Simulation summary

## SnHg3S4 (space group P-43m), -1% biaxial strain in the (001) plane
r²SCAN results
remark: doubtful
hole mass (harmonic mean over directions): 0.945 m_e

## GaSiO3 (space group P-31m), +1.5% [1-100]/[0001] shear strain
r²SCAN results
hole mass (harmonic mean over directions): 0.604 m_e
energy relative to the unstrained cell: 0.266 meV/atom
shear stress: 0.571 GPa

## γ-Mg2GeO4
r²SCAN results
remark: doubtful
hole mass (harmonic mean over directions): 0.953 m_e

## CsKTeF6 (space group P312)
GGA-PBEsol results
remark: doubtful: two programs disagree under PBEsol
hole mass (harmonic mean over directions): 4.208 m_e

## GeH3Cl (space group Cmc21), on the lattice of SiH3Cl
rVV10 results
remark: doubtful
hole mass (harmonic mean over directions): 1.228 m_e

## Mg2PbZnTe4 (space group Pm)
HSE results
remark: doubtful
hole mass (harmonic mean over directions): 0.382 m_e

## Tl3Bi3Te5Se (space group Cm)
r²SCAN results
hole mass (harmonic mean over directions): 0.207 m_e
shear modulus (Hill average): 14.56 GPa
Young's modulus (Hill average): 37.67 GPa
Poisson's ratio (Hill average): 0.294
longitudinal speed of sound in a polycrystal: 2.547 km/s

## C4H11NO2 (space group P21/c)
r2SCAN+D3(BJ) results
hole mass (harmonic mean over directions): 1.677 m_e

## K4NaLiB2P4 (space group Cm)
PBEsol+D3 results
hole mass (harmonic mean over directions): 1.029 m_e

## Fr2NiF6 (space group Fm-3m), +0.75% biaxial strain in the (001) plane
BEEF-vdW results
hole mass (harmonic mean over directions): 4.005 m_e

## KAlBiH (space group P3m1)
GGA-PBEsol results
hole mass (harmonic mean over directions): 0.113 m_e
shear modulus (Hill average): 15.42 GPa
Young's modulus (Hill average): 38.06 GPa
elastic constant C11: 66.11 GPa
elastic constant C12: 21.08 GPa

## CdI2-type NiO2, uniaxial strain ε = -1.5% along [0001]
optB86b-vdW results
remark: doubtful: it relaxed to a cell whose proportions differ from the given one's by over 8%
hole mass (harmonic mean over directions): 3.324 m_e
energy relative to the unstrained cell: 0.521 meV/atom
uniaxial stress, positive in tension: -0.619 GPa

## C6HCl2N3O6 (space group C2)
rVV10 results
remark: doubtful
hole mass (harmonic mean over directions): 5.970 m_e

## K2TaNbO6 (space group Cm), uniaxial strain ε = +2% along [001]
TASK results
remark: doubtful
hole mass (harmonic mean over directions): 1.653 m_e

## 2H-GaP, +3.38% [1-100]/[11-20] shear strain
DFT-LDA results
hole mass (harmonic mean over directions): 0.239 m_e
experiment: unstrained GaP (F-43m): hole mass 0.6 m_e (weighted average)

## CaV2O6 (space group C2/m), -1% uniaxial strain along [010]
DFT-LDA results
hole mass (harmonic mean over directions): 3.210 m_e

## C32H22O2 (space group P21/c)
r2SCAN+rVV10 results
hole mass (harmonic mean over directions): 0.897 m_e

## Mg2RuH6 (space group Fm-3m), pressurized to 6 GPa
r²SCAN results
remark: doubtful: two programs disagree under PBEsol
hole mass (harmonic mean over directions): 7.550 m_e

## Sr3Pb2O7 (space group I4/mmm)
vdW-DF2 results
remark: doubtful
hole mass (harmonic mean over directions): 0.964 m_e

## Ba2Al2O5 (space group P4/mmm), pressurized to 10 GPa
r²SCAN results
remark: doubtful
hole mass (harmonic mean over directions): 1.006 m_e

## Ag2ZnSiS4 (space group Pc), uniaxial strain ε = +3% along [010]
GGA-PBEsol results
hole mass (harmonic mean over directions): 0.784 m_e
energy relative to the unstrained cell: 3.235 meV/atom
uniaxial stress, positive in tension: 1.793 GPa

## In2Al2STe3 (space group P3m1)
r2SCAN+D3(BJ) results
hole mass (harmonic mean over directions): 0.298 m_e

## CBrN (space group Imm2)
rev-vdW-DF2 results
hole mass (harmonic mean over directions): 1.446 m_e

## PbS (space group P63mc), +2% biaxial strain parallel to (0001), zero out-of-plane strain
r2SCAN+rVV10 results
hole mass (harmonic mean over directions): 0.600 m_e
energy relative to the unstrained cell: 5.414 meV/atom
mean in-plane stress, positive in tension: 1.461 GPa
experiment: unstrained PbS (halite, Fm-3m): hole mass 0.1 m_e (density-of-states)